Sn2SbAs (R-3m) by r²SCAN+rVV10 => cell volume per atom 26.6 Å³/atom
Y2Se3 (No. 70) by HSE06+D3 => ΔEf -2.19 eV atom⁻¹
Hf2Si3Te (No. 63) by r²SCAN+rVV10 => ΔEf -0.70 eV atom⁻¹
Ca4MgTeSe4 (No. 87) by r²SCAN+rVV10 => modulus of rigidity 35 GPa, modulus of elasticity in tension 86 GPa